First-principles data

compound; space group; system; method; result
rhombohedral NiAuF6; R-3; element: Ni; PBEsol+U+V (U and V by linear response); maximum local magnetic moment (PBEsol+U+V) 1.70 μ_B
triclinic Sm3AuO6; P-1; -; DFT-PBE; enthalpy of formation -2.64 eV per atom
orthorhombic LiNiPd2; Cmmm; -; DFT-r2SCAN; formation energy with respect to competing phases 44 meV/atom
cubic MgPd2Sb; Fm-3m; -; DFT-r2SCAN; "mass per unit volume 8.72 g/cc; formation energy with respect to competing phases 31 meV/atom; energy of cohesion 3.71 eV per atom; density of states at the Fermi level 0.30 per eV per atom"
orthorhombic CaCdHf2O6; Pmn2_1; -; r2SCANh; magnetization M 0.00 μB per atom
monoclinic Sr2TaMoO6; P2_1/c; -; r2SCAN+U; average volume per atom 13.1 Å^3/atom
Ba2LuBiO6; R-3; -; r2SCANh; computed band gap 3.32 eV
rhombohedral Ni2Mn3O8; R3m; -; DFT-r2SCAN; "mass per unit volume 5.00 g/cc; formation energy with respect to competing phases 89 meV/atom; energy of cohesion 4.93 eV per atom"
LTO La2CuO4; -; -; DFT-r2SCAN; magnetization M 0.00 μB per atom
BeCN2; I-4m2; -; PBEsol, harmonic; "minimum PBEsol ω_opt at Γ (< 0 if imaginary) 358 cm-1; highest Γ-point phonon frequency without LO-TO splitting (PBEsol) 2128 cm-1; lowest cell-doubling zone-boundary phonon frequency from PBEsol (imaginary frequencies given as negative) 61 cm-1; PBEsol frequency of the most unstable phonon mode (negative, or 0 if no mode is unstable) 0 cm-1; PBEsol highest phonon frequency ω_max 2280 cm-1; average phonon frequency (PBEsol) 692 cm-1"
monoclinic BaNi3FeO8; C2/m; -; r2SCAN+U; average volume per atom 13.8 Å^3/atom
tetragonal Sc2Ni3CuSi4; P-4m2; -; DFT-r2SCAN; enthalpy of formation -0.73 eV per atom
triclinic GdLu2ScO6; P-1; -; DFT-PBE; magnetization M 0.00 μB per atom
Cs3Sb2Te3; R3; -; DFT-HSE06; computed band gap 2.09 eV
monoclinic Li2Co2SnS5; C2; -; DFT-r2SCAN; "maximum local moment m_max 2.24 μ_B; μ_0M_s 0.00 T; energy by which FM order is favored over the best competing order -88 meV per magnetic atom"
tetragonal YFeCoSi2; P4/nmm; -; DFT-r2SCAN; enthalpy of formation -0.66 eV per atom